When tetragonal LaYH$_4$ (P4/nmm, #129) (2 + 2 superlattice) is calculated with SevenNet-l3i5 (machine-learned potential), the bulk modulus K is 75 GPa. We ran r²SCAN on rhombohedral SrMgC$_2$O$_6$ (R-3, #148) (-1% biaxial strain in the (0001) plane) and found that its elastic strain energy is 1.404 meV per atom and its average in-plane normal stress (+ tensile, − compressive) is -1.967 GPa.